Simulation summary

tetragonal CaPt4Ge2 (#136), neutral Ge_i, 28-atom supercell, referenced to the pure elements by DFT-r2SCAN -> E_f 2.39 eV
cubic HfZrV4 (#216), neutral Hf_V, calculated in a cell of 24 atoms by DFT-r2SCAN -> average DOS within approximately ±0.4 eV of the Fermi level 1.756 states/eV per atom
hexagonal Mg3Zr (#194) by DFT-r2SCAN -> lattice constant a 6.333 angstrom, c 5.021 angstrom
Sr3MgIn (Cmcm), (001) surface, 11.5 Å film by TM -> theoretical VBM–CBM gap 0.00 eV
orthorhombic BaY2O4 (#63), neutral V_O (next to 3 Y), calculated in a cell of 28 atoms by r2SCAN+D3(BJ) -> net spin magnetisation per cell 0.000 Bohr magnetons, largest on-site spin moment 0.000 Bohr magnetons
tetragonal Cr2CoB2 (#127), (101) slab, 5.2 Å thick by DFT-r2SCAN -> work function φ 4.10 eV
rhombohedral Bi2Te3 (#166), Se_Bi, 1 out of 14 by DFT-HSE06 (remark: doubtful: it includes the strain energy of another functional's geometry) -> ΔE_sub 2.02 eV
trigonal AlGeS3 (#162) by r2SCAN+D3(BJ) -> median energy of optical excitations 6.237 eV
Na2TlNbO4 (I-42m), Sn substituting for Nb, 1 in 4 by DFT-HSE06 -> theoretical largest energy gap near the Fermi level 3.138 eV, theoretical E_gap (HOMO-LUMO) 0.000 eV, net spin magnetisation per cell 1 Bohr magnetons, largest on-site spin moment 0.158 Bohr magnetons
Zr2S3Se (C2/m) by rVV10 -> bulk modulus B_0 35 GPa
monoclinic Al6N2P3As (#8) by DFT-HSE06 -> theoretical largest energy gap near the Fermi level 1.357 eV, theoretical E_gap (HOMO-LUMO) 1.357 eV
rhombohedral CdHg3Se3S (#160) by r2SCAN+D4 (remark: doubtful: it includes the strain energy of another functional's geometry) -> ΔH_f -0.35 eV atom⁻¹
IrRhAu4Zn10 (Cmmm) by PBEsol+DMFT -> maximum dynamically screened moment of a d shell in the paramagnetic state 0.038 Bohr magnetons, largest unscreened (instantaneous) d-shell local moment 0.982 Bohr magnetons, quasi-particle mass in units of the bare band mass 1.010
KNa2Au3As2 (R-3m), Sr substituting for Na, 1 in 8 by r2SCAN+SOC -> theoretical E_gap (HOMO-LUMO) 0.000 eV
W2TiMoTe8 (P1) by r2SCAN+rVV10 -> average DOS within approximately ±0.4 eV of the Fermi level 0.428 states/eV per atom
orthorhombic Sc2SbS (#62), (001) slab, 13.1 Å thick by DFT-r2SCAN -> work function φ 2.43 eV
tetragonal BaMgBiF (#129), (100) slab, 7.0 Å thick by DFT-PBEsol -> ionization potential (IP) 3.26 eV
orthorhombic Ru3PtNi2 (#51), (100) slab, 3.7 Å thick by DFT-r2SCAN -> work function φ 5.08 eV
orthorhombic KTlSe3 (#36), (110) slab, 18.0 Å thick by PBEsol+D3 (remark: doubtful: it includes the strain energy of another functional's geometry) -> specific surface energy 0.36 J/m²
orthorhombic ZrNiGe (#62), (010) slab, 3.9 Å thick by r2SCAN+rVV10 -> average DOS within approximately ±0.2 eV of the Fermi level 0.522 states/eV per atom
orthorhombic Pt2Cu (#63), (100) slab, 5.6 Å thick by DFT-r2SCAN -> theoretical VBM–CBM gap 0.00 eV
monoclinic HfZrSn2S8 (#10), neutral V_Sn (site 2 of 2), 24-atom supercell, referenced to the pure elements by PET-OMat-S+D3(BJ) (machine-learned potential) -> E_f 4.36 eV
ilmenite-type ZnGeO3 (#148), Pd_Zn, 1 out of 8 by DFT-HSE06 -> theoretical largest energy gap near the Fermi level 3.195 eV, theoretical E_gap (HOMO-LUMO) 3.195 eV, net spin magnetisation per cell 2 Bohr magnetons, largest on-site spin moment 1.409 Bohr magnetons
TaNbW6 (P4/mmm), neutral Nb vacancy, 32-atom cell, from the pure elements by DFT-HSE06 (remark: doubtful: it includes the strain energy of another functional's geometry) -> E_f 5.01 eV
monoclinic Rh2Ni5Al7 (#10), neutral V_Al (site 1 of 4), 28-atom supercell, referenced to the pure elements by r2SCAN+rVV10 (remark: doubtful: it includes the strain energy of another functional's geometry) -> E_f 2.87 eV
tetragonal Hf2TiO6 (#136), (001) slab, 14.0 Å thick by DFT-r2SCAN -> electron affinity 1.89 eV
Cu2Si (P-62m), neutral Cu vacancy (12-fold site), 27-atom cell, Si-rich by OFR2 (remark: doubtful: it includes the strain energy of another functional's geometry) -> E_f 0.22 eV
trigonal Hf3TiBi2P2 (#156) by PET-MAD-S 1.6 (machine-learned potential) -> Hill shear modulus 66.52 GPa, VRH-averaged elastic modulus E 167.4 GPa, single-crystal elastic constant C11 182.0 GPa, single-crystal elastic constant C12 72.35 GPa, single-crystal elastic constant C13 87.30 GPa, single-crystal elastic constant C33 183.2 GPa
hexagonal Ta4AuSiC2 (#187), (11-20) slab, 4.8 Å thick by DFT-HSE06 (remark: doubtful: it includes the strain energy of another functional's geometry) -> specific surface energy 2.60 J/m²
monoclinic AuSn2 (#15) by DFT-r2SCAN -> lattice constant a 8.127 angstrom, unit-cell edge length b 8.111 angstrom, c 5.298 angstrom
orthorhombic BaCaZnTe3 (#63), neutral Ba_Ca, 36-atom supercell, referenced to the pure elements by PET-OMat-S+D3(BJ) (machine-learned potential) -> E_f 0.36 eV
tetragonal SnTe3 (#123), (110) slab, 9.4 Å thick by MS-PBEl -> average DOS within approximately ±0.2 eV of the Fermi level 0.408 states/eV per atom